Computed values

crystal  system  theory  remark  ground-state intrinsic atomic orbital (IAO) charge on the nitrogen atom [e]
Si3N4 on the polar faces of Al0.25Ga0.75N  N atom (bonded to 1 Si at 1.90 Å and 3 Ga at 1.97 to 2.12 Å; 5.1 Å from the defect's centre; 0.6 Å into the Al0.25Ga0.75N from the interface at the N face (000-1) of Al0.25Ga0.75N) at an N vacancy (charge +1; 1.4 Å into the amorphous Si3N4 from the interface at the N face (000-1) of Al0.25Ga0.75N) in a stack  hybrid DFT (HSE06)  one small model of the interface; atoms move off their sites  -0.89
SiO2/Si3N4 stack  N atom (bonded to 3 Si at 1.71 to 1.79 Å; 3.1 Å from the defect's centre; 3.9 Å into the amorphous Si3N4 from the interface) at an N vacancy (charge +1; 5.8 Å into the amorphous Si3N4 from the interface) in a stack  hybrid DFT (HSE06)  one small model of the interface; atoms move off their sites  -1.12